First-principles data

* amorphous oxide of Ga and Zn in the atomic ratio 2:1, Ga atom (bonded to 5 O; 3.50 Å from the defect) at an O vacancy (charge 0; the missing O was bonded to 2 Ga and 1 Zn; nearest metals Ga at 1.4 Å, Zn at 1.7 Å, Ga at 1.8 Å, Zn at 3.3 Å and Ga at 3.5 Å): HSE06 on r²SCAN geometries (remark: such values missed their lab check; a learned potential made the glass) ⁷¹Ga QCC (C_Q) 17.3 MHz